1. ScSbTe3 (Pnma): G₀W₀@r2SCAN (with r2SCAN's spin-orbit coupling added) calculated lowest direct G₀W₀ quasiparticle gap including SOC 1.14 eV, calculated G0W0+SOC direct–fundamental gap difference 0.03 eV
2. MnPt2Se6 (C2/m): r²SCAN volumetric mass density 7.18 g/cc, E_hull (compound itself excluded from the hull) 14 meV per atom, cohesive energy per atom 3.82 eV per atom
3. Cd2 Mn1 Te3 (I-4m2): r2SCAN+rVV10 bulk elastic modulus 42 GPa
4. H6 Na2 Pt1 (Fm-3m): r²SCAN modulus of rigidity 18 GPa, elastic modulus 44 GPa
5. Nb1 O8 V3 (P2/m): r2SCAN+U calculated band gap Eg 0.54 eV
6. Mn1 S4 Zn3 (P3m1): r2SCAN+rVV10 volumetric mass density 3.98 g/cc, E_hull (compound itself excluded from the hull) 11 meV per atom, cohesive energy per atom 3.60 eV per atom
7. Ba3 O8 Ti3 (P-1): r2SCAN+U modulus of rigidity 82.6 GPa, elastic modulus 206 GPa
8. O6 Ra3 Ru1 (C2/m): HSE calculated band gap Eg 1.16 eV
9. Mg7 Sn1 (P-6m2): r²SCAN cell volume per atom 22.6 Å³/atom
10. S2 Si1 Y3 (Immm): derived from VASP (r2SCAN) and from the RPA on formation and cohesion (on r2SCAN's orbitals) abs(ΔEf(RPA) − ΔEf(DFT)) 0.022 eV per atom
11. calcium ferrite-type NaTi2O4, double counting: fixed, bands: r2scan, kelvin: 600: r2SCAN+DMFT at 600 K with a fixed double counting, paramagnetic DMFT-calculated electronic gap of the paramagnet 0.0 eV, largest dynamically screened local magnetic moment along a single axis in the paramagnetic phase (DMFT) 0.30 Bohr magnetons, largest instantaneous local magnetic moment along one axis from DMFT 1.26 Bohr magnetons
12. Sr3N2 (Ia-3): HSE calculated band gap Eg 1.21 eV
13. MnRh2O4 (Fd-3m): r²SCAN maximum local magnetic moment 3.93 Bohr magnetons, saturation magnetisation μ_0M_s 0.00 T, energy advantage of parallel spin alignment over the best alternative arrangement -17 meV per magnetic atom
14. Al5 Sb3 Te3 (Pmm2): the RPA on the volume (on r2SCAN's orbitals) volume in the random-phase approximation 30.64 Å³/atom
15. In1 La12 Ni5 (Immm), spin polarization neglected: r²SCAN bulk elastic modulus 39 GPa
16. As4 Rh6 Sr1 (P-6m2): r²SCAN bulk elastic modulus 179 GPa